initially unpassivated gold (111) surface with oxygen adsorbed to an areal density of 20.6 atoms/nm², in-plane supercell area: 0.87 nm2; r²SCAN+rVV10 (remark: a rebuilt layer, which a real surface needn't reach; from a provisional projection); avg. ICOHP(Au–Au) of intact backbonds before modification (lifted surface Au bound to 3 added O) -0.74 eV; average back-bond ICOHP after modification (intact bonds to Au only, lifted surface Au coordinated to 3 added O) -0.45 eV